Computed values

Ga4MgAs2S4 (I-42d) | r²SCAN+rVV10 | donor level depth E_C − E_D (hydrogenic model) 29.7 meV | effective Bohr radius of a hydrogenic donor 25.5 Å | effective static dielectric constant seen by a point charge 9.5
(100) ZrPbO3 surface (P2_1/c) | r²SCAN | specific surface energy 0.07 J/m2
(211) columbite-type Nb2MgO6 surface | r²SCAN | specific surface energy 1.10 J/m2
Sn2RuSc3Ca2 (P4/mmm), N_i center | r²SCAN | N binding energy (one added atom) 4.31 eV | change in cell volume induced by one extra nitrogen atom -2.2 Å3 | net spin moment change of the simulation cell after inserting one nitrogen atom 0.99 Bohr magnetons
TaKSe2 (P6_3/mmc), elements: metals | r²SCAN+rVV10 | minimum anti-site pair energy 7.67 eV
Y6Al3O (Cmc21) | r²SCAN+rVV10 (remark: the magnetic order is undecided) | net spin moment 0.07 μ_B/atom
PtCdMgO4 (P1) | r²SCAN | volumetric mass density 7.71 g/cm^3 | formation energy with respect to competing phases 19 meV/atom | cohesive energy 4.33 eV per atom
ZnCuHf2Ge2 (Pmc2_1) | r²SCAN | net spin moment 0.00 μ_B/atom
WCa4O7 (P2_1) | HSE | computed energy band gap 4.49 eV
Bi2Ba4Te (I-42d) | r²SCAN+rVV10 | G 18 GPa | elastic modulus (E) 45 GPa
La2SrGe2Si (Cmcm) | r²SCAN | average volume per atom 27.1 Å³ per atom
(230) TaCu3Se2S2 surface (Pmn2_1) | r²SCAN (remark: perhaps lowered by a distortion) | specific surface energy 0.23 J/m2
NbW (Pm-3m) | r²SCAN | volumetric mass density 13.69 g/cm^3 | formation energy with respect to competing phases 27 meV/atom | cohesive energy 7.22 eV per atom | N(E_F) 0.58 per eV per atom
CdTi4As6O24 (P-1), Vac_O^{×} center | r²SCAN | change in net magnetic moment per vacancy 0.00 Bohr magnetons
Al2BiLaO6 (R3) | HSE | net spin moment 0.00 μ_B/atom
Cu17AlP9 (I-4m2) | r²SCAN | formation energy from the elements -0.14 eV per atom
schafarzikite-type ZnSb2O4 | HSE | computed smallest direct gap 3.66 eV
CuBa2P (P6_3/mmc) | r²SCAN+rVV10 | bulk modulus K 15 GPa
Al16Fe7Ti6 (Fm-3m) | r²SCAN | formation energy from the elements -0.33 eV per atom
CoGa2Al (Cmcm), (011) surface | r²SCAN | WF 4.28 eV
(110) SnIn2ZnN4 surface (Pmn2_1) | the study of adsorption in HSE06+D4 (starting from r²SCAN+rVV10's structures) | ΔE_O* (HSE06+D4) 2.31 eV
V3Tc2 (I4/mmm) | r²SCAN | G 125 GPa | elastic modulus (E) 323 GPa
WLaB4 (Pbam) | r²SCAN | G 177 GPa | elastic modulus (E) 411 GPa
TbCoGe2 (Cmcm) | r²SCAN | volumetric mass density 8.61 g/cm^3 | formation energy with respect to competing phases -3 meV/atom | N(E_F) 0.43 per eV per atom
B2 ZnLa | r²SCAN | bulk modulus K 50 GPa
V5GaC2 (Immm) | r²SCAN | G 114 GPa | elastic modulus (E) 294 GPa
Sn3Ba2O8 (C2/m), Vac_O^{×} center, at the O-rich extreme | r²SCAN | E_f 4.11 eV
LuNaI4 (P2/c) | HSE | computed smallest direct gap 4.33 eV | volumetric mass density 4.53 g/cm^3
HfGeO4 (P21/c) | r²SCAN | formation energy from the elements -2.63 eV per atom
Mo3NaB8 (C2/m) | r²SCAN | volumetric mass density 6.21 g/cm^3 | cohesive energy 5.88 eV per atom | N(E_F) 0.233 per eV per atom
MgBe4Se2S3 (C2) | r²SCAN+rVV10 | average volume per atom 16.8 Å³ per atom
(10-11) Ga3CuAc2 surface (P6/mmm) | r²SCAN | WF 3.04 eV